Calculated properties

With r²SCAN, we obtain for a Ga atom (neighbours O at 1.80, 1.84, 1.87 and 1.88 Å; nearest metal Ga at 2.93 Å; 2.28 Å from the defect) at interstitial H (charge +1; as a hydroxyl; nearest metals Ga at 2.3 Å, Ga at 2.4 Å, Ga at 2.6 Å, Ga at 3.3 Å and Ga at 3.3 Å) in amorphous GaZnO_x (Ga/Zn = 2/1) (remark: not checked against measurements; a learned potential made the glass; without the cell's charged background, about 0.2 eV higher per unit of positive charge; with the core hole its sign may differ) an initial-state Ga 1s binding energy relative to the average for gallium in the defect-free film of 0.06 eV and a Ga 1s binding energy shift without final-state effects, relative to the same atom in the absence of the defect of 0.22 eV.
Calculations on a Ga atom (bonded to 4 O; 3.27 Å from the defect) at an O vacancy holding one H (charge -1; as H on metal; the missing O was bonded to 3 Ga; nearest metals Ga at 1.7 Å, Ga at 1.9 Å, Ga at 2.1 Å, Ga at 3.1 Å and Ga at 3.3 Å) in am-Ga2O3 with r²SCAN (remark: not checked against measurements; a learned potential made the glass; metals trap two of the electrons; includes a lasting rearrangement of the glass; without the cell's charged background, about 0.2 eV higher per unit of positive charge; with the core hole its sign may differ) yield an initial-state Ga 1s binding energy relative to the average for gallium in the defect-free film of 0.34 eV and a Ga 1s binding energy shift without final-state effects, relative to the same atom in the absence of the defect of 0.04 eV.
Calculations on a Ga atom (bonded to 5 O; 3.76 Å from the defect) at interstitial H (charge +1; as a hydroxyl; nearest metals Ga at 2.3 Å, In at 2.6 Å, Ga at 2.7 Å, In at 2.9 Å and In at 2.9 Å) in amorphous InGaO_x (In/Ga = 1/5) with r²SCAN (remark: not checked against measurements; a learned potential made the glass; without the cell's charged background, about 0.2 eV higher per unit of positive charge; with the core hole its sign may differ) yield an initial-state Ga 1s binding energy relative to the average for gallium in the defect-free film of 0.83 eV and a Ga 1s binding energy shift without final-state effects, relative to the same atom in the absence of the defect of 0.06 eV.
With r²SCAN, we obtain for a Ga atom (neighbours O at 1.81, 1.86 and 1.93 Å; H at 1.58 Å; nearest metal Ga at 3.18 Å; 1.58 Å from the defect) at an O vacancy holding one H (charge -1; as H on metal; the missing O was bonded to 2 In and 1 Ga; nearest metals Ga at 1.6 Å, In at 2.4 Å, In at 2.5 Å, Ga at 3.2 Å and Ga at 3.4 Å) in amorphous InGaO_x (In/Ga = 1/2) (remark: not checked against measurements; a learned potential made the glass; metals trap two of the electrons, and in HSE06 such forms are almost never as stable as charge +1; includes a lasting rearrangement of the glass; without the cell's charged background, about 0.2 eV higher per unit of positive charge; with the core hole its sign may differ) an initial-state Ga 1s binding energy relative to the average for gallium in the defect-free film of 0.34 eV and a Ga 1s binding energy shift without final-state effects, relative to the same atom in the absence of the defect of 0.70 eV.